Simulation summary

Q: What does r²SCAN+U give for CaVP4O12 (space group C2/c)?
A: The bulk modulus is 53 GPa.